Simulation summary

Task: estimate the MACE-MPA-0 (machine-learned potential) result for S substituting for Br in a sheet of CdMn2Br6 (1 in 24).
Answer: substitution energy 0.87 eV

Q: What does r²SCAN+rVV10+SOC give for V substituting for Nb in NbReS4 (P-1) (1 in 6) (remark: doubtful: it includes the strain energy of another functional's geometry)?
A: The substitution energy is 0.44 eV.

Task: estimate the PBEsol result for a selenium atom occupying a tellurium lattice site (site 1 of 5) in Ge8S3Te5 (Pm, #6) (1 out of 10) (remark: doubtful).
Answer: substitution energy -0.28 eV

Task: estimate the PBEsol result for a cobalt atom occupying a copper lattice site in Rh2PtCuAl8 (C222, #21) (1 out of 4).
Answer: substitution energy -0.52 eV

Task: estimate the LDA result for Hf substituting for Bi (3-fold site) in CaBi2TiO6 (R3) (1 in 6) (remark: doubtful: it includes the strain energy of another functional's geometry).
Answer: substitution energy -4.86 eV

Task: estimate the PBEsol result for a silver atom occupying an iridium lattice site (13-fold site) in HfIr5Al4 (P4/mmm, #123) (1 out of 20).
Answer: substitution energy 1.84 eV

Q: What does MACE-MPA-0 (machine-learned potential) give for Mg substituting for Ti in ZrTiFe2 (P4/mmm) (1 in 8)?
A: The substitution energy is 1.62 eV.

Task: estimate the HSE06 result for a niobium atom occupying a germanium lattice site (6-fold site) in CaGe2O5 (Pbam, #55) (1 out of 8).
Answer: substitution energy -2.19 eV

Task: estimate the r2SCAN result for As substituting for S in a sheet of NbS2 (1 in 24) (remark: doubtful: the cells may differ in a second way, such as a distortion that only some of them made, so their differences needn't come from the stated change).
Answer: substitution energy 1.33 eV

Task: estimate the mBEEF result for a scandium atom occupying a tantalum lattice site in monoclinic LaTaO4 (1 out of 4) (remark: doubtful: it includes the strain energy of another functional's geometry).
Answer: substitution energy 3.48 eV

Task: estimate the PET-OMAD-S (machine-learned potential) result for a lutetium atom occupying a titanium lattice site (3-fold site) in ε-TiO (1 out of 18).
Answer: substitution energy 0.95 eV

Task: estimate the PBEsol result for a lead atom occupying a zinc lattice site in chalcopyrite ZnSiAs2 (1 out of 10).
Answer: substitution energy 2.08 eV

Q: What does r²SCAN+rVV10 give for a germanium atom occupying an aluminum lattice site in MgAl2O4 spinel (1 out of 16) (remark: doubtful: it includes the strain energy of another functional's geometry)?
A: The substitution energy is 6.56 eV.

Task: estimate the PBEsol result for a beryllium atom occupying a silicon lattice site in Y5Si3 (P63/mcm, #193) (1 out of 18).
Answer: substitution energy 2.65 eV

Q: What does MACE-MPA-0 (machine-learned potential) give for a magnesium atom occupying a palladium lattice site in L12 PdCu3 (1 out of 8)?
A: The substitution energy is 0.15 eV.

Q: What does r²SCAN+SOC give for a lead atom occupying an arsenic lattice site (9-fold site) in YRu6As4 (P-6m2, #187) (1 out of 12) (remark: doubtful: it includes the strain energy of another functional's geometry)?
A: The substitution energy is 3.33 eV.

Task: estimate the PBEsol result for an antimony atom occupying a selenium lattice site (site 1 of 2) in MgCd7Se3Te5 (Cm, #8) (1 out of 6).
Answer: substitution energy 2.08 eV

Task: estimate the r²SCAN+rVV10 result for a boron atom occupying a nitrogen lattice site in delta-WN (1 out of 18).
Answer: substitution energy -1.35 eV

Q: What does AM05 give for a boron atom occupying a silicon lattice site in X1-La2SiO5 (1 out of 4) (remark: doubtful: it includes the strain energy of another functional's geometry)?
A: The substitution energy is 3.75 eV.

Task: estimate the r²SCAN+rVV10 result for a titanium atom occupying a molybdenum lattice site in VMo2CrN4 (P-6m2, #187) (1 out of 8).
Answer: substitution energy -2.40 eV

Q: What does MACE-MPA-0 (machine-learned potential) give for Sc substituting for Se in β-InSe (P63/mmc) (1 in 16) (remark: doubtful: it includes the strain energy of another functional's geometry)?
A: The substitution energy is 1.65 eV.

Task: estimate the r2SCAN result for a silver atom occupying a platinum lattice site in ScRh2PtB (P2/m, #10) (1 out of 6).
Answer: substitution energy 2.17 eV

Q: What does rVV10 give for a magnesium atom occupying a selenium lattice site (site 3 of 3) in HfSe3 (P21/m, #11) (1 out of 24)?
A: The substitution energy is 1.55 eV.

Task: estimate the HSE06 result for a tin atom occupying an aluminum lattice site in InAlTe3 (R3m, #160) (1 out of 7) (remark: doubtful: it includes the strain energy of another functional's geometry).
Answer: substitution energy -0.12 eV